First-principles data

When the (10-10) facet of CdPo (cadmium polonide) (space group P63mc, hexagonal) is calculated with DFT-PBEsol, the surface formation energy is 0.2 J/m2.

When the (111) facet of Be4Ga2Ge3SiN10 (space group C2, monoclinic) is calculated with DFT-r2SCAN (remark: may be polar), the surface formation energy is 2.5 J/m2.

When the (01-18) surface of Mn2Fe2Co (space group R3m) is calculated with DFT-r2SCAN, the surface formation energy is 2.2 J/m2.

We ran DFT-r2SCAN on the (001) surface of Ta2CN (space group I41/amd) and found that its surface formation energy is 1.5 J/m2.

When the (001) facet of FePd6Au (space group I41/amd, tetragonal) is calculated with DFT-r2SCAN, the surface formation energy is 1.6 J/m2.

We ran r2SCAN+rVV10 on the (01-12) facet of V3Tc3MnRu (space group R-3m, rhombohedral) and found that its surface formation energy is 3.5 J/m2.

When the (100) facet of KSb (space group P21/c, monoclinic) is calculated with r2SCAN+rVV10, the surface formation energy is 0.2 J/m2.

When the (110) surface of ScNiAs (space group F-43m) (no spin) is calculated with DFT-r2SCAN, the surface formation energy is 1.7 J/m2.

We ran r2SCAN+U on the (10-2) facet of Cu2NiCl6 (space group C2/m, monoclinic) and found that its surface formation energy is 0.1 J/m2.

When the (001) facet of Cs2Se2O7 (space group P21, monoclinic) is calculated with DFT-r2SCAN, the surface formation energy is 0.1 J/m2.

We ran r2SCAN+rVV10 on the (10-12) facet of Cr2Mn (space group P-3m1, trigonal) and found that its surface formation energy is 2.3 J/m2.

We ran DFT-r2SCAN on the (1-10) facet of Zn2(SeO3)(SeO4) (space group P1, triclinic) and found that its surface formation energy is 0.5 J/m2.

We ran r2SCAN+U on the (010) facet of NaBaCr2F9 (space group P21/c, monoclinic) and found that its surface formation energy is 0.6 J/m2.

When the (10-13) surface of As2Te3 (space group P31) is calculated with r2SCAN+rVV10, the surface formation energy is 0.3 J/m2.

We ran r2SCAN+rVV10 on the (102) facet of Ga2SnTe (space group I-42d, tetragonal) and found that its surface formation energy is 0.7 J/m2.

We ran DFT-r2SCAN on the (100) facet of Ba2SrSeO6 (space group Fm-3m, cubic) and found that its surface formation energy is 0.9 J/m2.

We ran DFT-r2SCAN on the (111) facet of NaAl22As13Te14 (space group F-43m, cubic) (remark: may be polar) and found that its surface formation energy is 0.8 J/m2.

We ran r2SCAN+U on the (120) facet of Mn3PdF8 (space group P2, monoclinic) and found that its surface formation energy is 0.7 J/m2.

When the (100) facet of Fe2GeO5 (space group Ima2, orthorhombic) is calculated with DFT-r2SCAN, the surface formation energy is 0.9 J/m2.

We ran DFT-PBEsol on the (0001) surface of TiNb4Te2Se6 (space group P63/mmc) and found that its surface formation energy is 0.7 J/m2.

We ran r2SCAN+rVV10 on the (11-26) facet of Sb4S3 (space group R-3m, rhombohedral) (remark: perhaps lowered by a distortion) and found that its surface formation energy is 0.5 J/m2.

We ran r2SCAN+rVV10 on the (001) surface of HgMn3Te4 (space group P-4m2) (remark: may be polar) and found that its surface formation energy is 1.1 J/m2.

We ran DFT-r2SCAN on the (110) facet of TiMn3Co8Si4 (space group Pm-3m, cubic) and found that its surface formation energy is 2.4 J/m2.

When the (010) facet of CrTa17N9 (space group P1, triclinic) is calculated with DFT-r2SCAN, the surface formation energy is 3.1 J/m2.